Relaxed structures from a DFT study of gaseous Pd(OH)(dmap); name: (1-dimethylamino-2-propoxo)(hydroxo)palladium

They can include metastable forms and fragments. An ion may have rearranged or come apart. Learned potentials proposed many of the starting structures.

The neutral form of Pd(OH)(dmap) (5 C, 13 H, 1 N, 2 O and 1 Pd atoms, singlet), relaxed in ωB97X-D3(BJ):
22
pbc="F F F"
Pd 1.969 -0.254 -0.111
O 3.179 1.129 0.553
H 3.467 0.942 1.454
O 0.86 -1.656 -0.904
C -0.456 -1.215 -1.071
C -1.398 -2.401 -1.257
C -0.833 -0.388 0.156
N 0.226 0.641 0.393
C 0.065 1.81 -0.499
C 0.226 1.098 1.795
H -0.549 -0.565 -1.97
H -1.365 -3.054 -0.37
H -1.07 -2.992 -2.124
H -2.438 -2.077 -1.426
H -1.817 0.111 0.082
H -0.834 -1.053 1.032
H 0.922 2.48 -0.354
H -0.876 2.337 -0.257
H 0.036 1.479 -1.544
H -0.743 1.572 2.034
H 0.385 0.238 2.458
H 1.043 1.818 1.929

The cation of Pd(OH)(dmap) (5 C, 13 H, 1 N, 2 O and 1 Pd atoms, charge +1, doublet), relaxed in ωB97X-D3(BJ):
22
pbc="F F F"
Pd -0.741 0.836 -1.581
O 0.516 1.723 -2.661
H 0.155 2.167 -3.444
O -1.943 0.03 -0.429
C -1.399 -0.473 0.797
C -2.202 -1.675 1.265
C 0.065 -0.789 0.532
N 0.69 0.327 -0.26
C 1.932 -0.134 -0.932
C 0.982 1.521 0.579
H -1.495 0.342 1.539
H -3.254 -1.39 1.403
H -2.151 -2.488 0.526
H -1.814 -2.043 2.227
H 0.651 -0.945 1.452
H 0.132 -1.695 -0.087
H 2.34 0.686 -1.533
H 2.652 -0.438 -0.156
H 1.702 -0.988 -1.581
H 0.071 1.859 1.086
H 1.366 2.319 -0.068
H 1.743 1.249 1.327

The anion of Pd(OH)(dmap) (5 C, 13 H, 1 N, 2 O and 1 Pd atoms, charge -1, doublet), relaxed in ωB97X-D3(BJ):
22
pbc="F F F"
Pd 1.629 0.758 1.177
O 3.422 0.926 0.159
H 4.163 0.82 0.764
O -0.26 0.588 2.055
C -1.065 -0.21 1.279
C -2.54 -0.067 1.687
C -0.924 0.123 -0.224
N 0.467 0.02 -0.669
C 0.901 -1.346 -0.907
C 0.803 0.875 -1.796
H -0.814 -1.3 1.39
H -2.866 0.979 1.548
H -2.645 -0.31 2.757
H -3.208 -0.73 1.106
H -1.589 -0.513 -0.854
H -1.235 1.173 -0.349
H 1.989 -1.347 -1.069
H 0.39 -1.791 -1.792
H 0.686 -1.966 -0.026
H 0.31 0.54 -2.738
H 0.491 1.906 -1.577
H 1.896 0.874 -1.921

The neutral form of Pd(dmap) (5 C, 12 H, 1 N, 1 O and 1 Pd atoms, doublet), relaxed in ωB97X-D3(BJ):
20
pbc="F F F"
Pd 1.487 -1.8 0.75
O -0.226 -1.387 1.741
C -0.999 -0.507 0.992
C -1.982 0.235 1.9
C -0.114 0.508 0.251
N 0.906 -0.154 -0.602
C 0.302 -0.701 -1.823
C 1.976 0.784 -0.952
H -1.603 -1.051 0.227
H -1.431 0.828 2.648
H -2.647 0.906 1.329
H -2.602 -0.497 2.439
H 0.429 1.092 1.009
H -0.714 1.207 -0.366
H -0.141 0.105 -2.441
H -0.483 -1.421 -1.562
H 1.071 -1.218 -2.414
H 2.449 1.161 -0.035
H 2.737 0.269 -1.557
H 1.585 1.642 -1.532

The cation of Pd(dmap) (5 C, 12 H, 1 N, 1 O and 1 Pd atoms, charge +1, singlet), relaxed in ωB97X-D3(BJ):
20
pbc="F F F"
Pd 1.415 -1.669 0.629
O -0.091 -1.255 1.644
C -1.026 -0.428 0.949
C -1.968 0.183 1.976
C -0.198 0.594 0.193
N 0.856 -0.148 -0.589
C 0.301 -0.712 -1.846
C 2.011 0.728 -0.894
H -1.609 -1.047 0.243
H -1.414 0.818 2.683
H -2.738 0.788 1.472
H -2.471 -0.615 2.539
H 0.325 1.237 0.914
H -0.783 1.225 -0.497
H -0.021 0.112 -2.503
H -0.557 -1.357 -1.624
H 1.076 -1.296 -2.361
H 2.432 1.125 0.039
H 2.775 0.152 -1.436
H 1.682 1.564 -1.532

The anion of Pd(dmap) (5 C, 12 H, 1 N, 1 O and 1 Pd atoms, charge -1, singlet), relaxed in ωB97X-D3(BJ):
20
pbc="F F F"
Pd -2.83 -0.915 2.686
O -1.135 -0.304 1.611
C -1.303 0.014 0.28
C -2.346 1.13 0.079
C 0.029 0.464 -0.358
N 1.011 -0.605 -0.556
C 2.105 -0.162 -1.392
C 1.512 -1.151 0.698
H -1.644 -0.863 -0.326
H -2.535 1.353 -0.989
H -2.01 2.052 0.585
H -3.285 0.811 0.56
H 0.453 1.28 0.275
H -0.178 0.891 -1.356
H 2.684 0.68 -0.939
H 2.809 -0.994 -1.565
H 1.729 0.177 -2.372
H 0.66 -1.377 1.355
H 2.107 -2.059 0.494
H 2.165 -0.421 1.232
